Computed values

When substitutional Cl on the Te site in freestanding 2H-WTe2 monolayer is calculated with rev-vdW-DF2 (remark: depends on the cell's size; a carrier spreads over the cell; not checked against measurements), the E_form (neutral, Cl2(g) and Te(s) reservoirs) is 0.26 eV. We ran r2SCAN on wurtzite ZnO with Ca on 41.7% of the cation sites (stress-free, one quasi-random Zn28Ca20O48 cell, single domain) (remark: the same calculation in r2SCAN+rVV10 missed its lab check) and found that its substrate-clamped piezoelectric response d33,f along c is 24.78 pm/V. When the reaction TiF* + H* → Ti* + HF* on Al-terminated γ-TiAl(110) is calculated with harmonic transition-state theory on r2SCAN+rVV10//rev-vdW-DF2 (remark: the same calculation in rev-vdW-DF2 missed its lab check on barriers; the energy of spin polarization is rev-vdW-DF2's; the saddle is only one stage's, and another may be higher; DFT didn't follow the whole path; the slab's lower magnetic state isn't used), the log10 of the forward rate constant in site⁻¹ s⁻¹ at 200 °C and unit coverages is -16.0, the log10 of the forward rate constant in site⁻¹ s⁻¹ at 300 °C and unit coverages is -10.9, the log10 of the forward rate constant in site⁻¹ s⁻¹ at 400 °C and unit coverages is -7.3 and the lg(k_rev/s⁻¹) at 300 °C, site-normalised, unit coverages is 12.3. When chlorine interstitial in low-density a-InGaZnO4 with a density of 5.53 g cm⁻³ (charge -1, as a chloride ion, with Cl bonded to Ga at 2.45 Å, In at 2.65 Å, In at 2.98 Å) is calculated with r2SCAN (remark: a learned potential made the glass), the wavenumber of the highest harmonic normal mode of the defect in a frozen host is 227 cm^-1 and the Bader charge on that Cl atom is -0.68 e. We ran CCSD(T)//ωB97X-D3(BJ) on the gas-phase dissociation CdMe2 → CdMe + CH3 (remark: not checked against measurements) and found that its bond dissociation energy at 0 K is 2.67 eV. We ran r2SCAN+rVV10 on an unsupported monoclinic θ-Al2O3(010) film (C2/m, 7 cation layers) (indexed with a = 11.8 Å, b = 2.9 Å, c = 5.6 Å, no adsorbates) (remark: the same calculation in HSE06 missed its lab check; it may have no barrier to the lower form; only metastable; the k-mesh can miss a band edge) and found that its ionization energy from the bulk VBM averaged over both surfaces is 8.21 eV. We ran PBEsol on HSE06 geometries on a vacancy of O in ZrSiO4 (I41/amd) (charge -1, spin 1/2, about Cs symmetry, nucleus: O with 1 Si at 1.61 Å and 2 Zr at 2.21 to 2.26 Å, 2.26 Å from the atom with the most spin) and found that its ¹⁷O isotropic hyperfine coupling constant is 3.52 MHz, its axial component of the ¹⁷O hyperfine tensor, (A∥ − A_iso)/2 is -0.70 MHz and its spin density integrated over the atom's Voronoi cell is 0.017 electrons. When interstitial O in monoclinic HfO2 (P21/c) (charge +2, atom: O with 2 O at 1.47 to 1.51 Å and 2 Hf at 2.27 to 2.60 Å, part of the defect) is calculated with r2SCAN ΔSCF (remark: such values missed their lab check; less sure, as charge may have moved towards the hole), the O 1s core-level binding energy shift relative to the average over O sites in the perfect crystal is 5.47 eV and the final-state term of the O 1s CLS (referenced to the mean of all O sites in the defect-free bulk) is -0.68 eV. When O-vacancy defect near the interface between HfO2 and Si(001) (interface no. 2, lower (001) face of Si/amorphous HfO2, 6.6 Å from the interface into the HfO2, site coordinated by 3 Hf) is calculated with HISS (remark: one site in one model; a metastable level in HSE06; the same calculation in HSE06 missed its lab check), the ε(+1/0) − E_VBM, Si is 1.32 eV. We ran HSE06 on Pt on Al's site in CuAu-ordered GaAlAs2 (P-4m2) (an ordered alloy) and found that its zero-phonon line for electron capture in charge state 0 is 1.02 eV, its Franck–Condon relaxation energy on electron trapping by the 0 charge state is 0.18 eV, its mean energy of the phonons coupled to electron capture by a center of charge 0 is 25 meV, its classical barrier for nonradiative electron capture in the 0 charge state is 1.00 eV, its PL band maximum ħω_max for radiative capture of a CBM electron in charge state 0 is 0.84 eV and its full width at half maximum of the emission band at 300 K for electron capture at charge 0 is 0.23 eV. When bis(N,N'-diisopropylacetamidinato)nickel adsorbed on α-cristobalite SiO2(101) with 4.9 single silanols per nm² (coverage 0.61 per nm², intact) is calculated with r2SCAN+rVV10 (remark: this method missed its lab check), the adsorption energy (negative if bound) is -1.43 eV. When the yttrium–tin neutral-atom pair in isolation (lowest-energy electronic solution found) is calculated with scalar-relativistic r2SCAN, the energy separation of the two lowest-lying electronic configurations found at an internuclear distance of 0.3 Å is 0.38 eV, the energy separation of the two lowest-lying electronic configurations found at an internuclear distance of 0.4 Å is 0.68 eV, the energy separation of the two lowest-lying electronic configurations found at an internuclear distance of 0.45 Å is 0.63 eV, the energy separation of the two lowest-lying electronic configurations found at an internuclear distance of 0.5 Å is 0.87 eV, the energy separation of the two lowest-lying electronic configurations found at an internuclear distance of 0.6 Å is 0.19 eV and the energy separation of the two lowest-lying electronic configurations found at an internuclear distance of 0.7 Å is 0.39 eV.